PET-OMAD-S (machine-learned potential) run on CsCl-type BrCs finished: bulk modulus B0 = 15 GPa [expt.: bulk modulus = 16.7 GPa]
DFT-LDA run on NiCu2Ag (P4/mmm), on the lattice of NiCu2Zn finished: N(E) within ~0.2 eV of EF = 0.459 states/eV per atom, max. atomic spin moment ms = 0.000 μ_B
GGA-PBE run on tetragonal Al3Mo2 (I4/mmm, #139) finished: N(E) within ~0.2 eV of EF = 0.538 states/eV per atom
vdW-DF-cx run on rhombohedral BrKO3 (R3m, #160), +2.4% equibiaxial strain in (0001) finished: total energy per atom referenced to zero strain = 2.765 meV atom⁻¹, mean biaxial stress (tension positive) = 1.096 GPa
GW (G₀W₀@PBE) run on cubic AlSb (F-43m, #216) finished: calculated min. direct gap = 2.338 eV [expt.: smallest direct gap = 2.22 eV (single crystal, 300 K, p-type, electroreflectance)]
GGA-PBEsol run on Li2CGe (P63/mmc) (remark: without LO-TO splitting) finished: highest Γ-point phonon frequency = 603 1/cm
GGA-PBE run on tetragonal Hf2N3Ti (I4/mmm, #139) finished: ΔHf = -1.7 eV per atom
DFT-LDA run on wurtzite CdTe (P63mc) finished: G_Hill = 14.79 GPa, VRH Young's modulus = 39.99 GPa, ΔE relative to the ZB phase = 4.49 meV atom⁻¹, νH = 0.352, polycrystalline P-wave velocity = 3.302 km/s [expt.: CdTe (F-43m): shear modulus = 13.9 GPa (polycrystal), Young's modulus = 38 GPa (polycrystal, 298 K), Poisson's ratio = 0.4; CdTe (zincblende, F-43m): longitudinal speed of sound = 3.4 km/s (300 K)]
PET-OMAD-S (machine-learned potential) run on cubic HgLuSn (F-43m, #216) finished: ΔHf = -0.4 eV per atom
GW (G₀W₀@PBE) run on cubic PbTe (Fm-3m, #225), lattice fixed to that of CaTe finished: calculated min. direct gap = 0.719 eV [expt.: unstrained PbTe (rocksalt, Fm-3m): smallest direct gap = 0.32 eV (300 K, direct)]
r²SCAN run on rhombohedral ordered Hf0.5Ti0.5N (R-3m, #166) (remark: doubtful) finished: unit cell dimension c = 15.11 Å, average of the 6 shortest interatomic distances from the Hf site = 2.213 Å
GGA-PBEsol run on rock-salt TiN (Fm-3m), at 10 GPa (remark: without LO-TO splitting) finished: highest Γ-point phonon frequency = 571 1/cm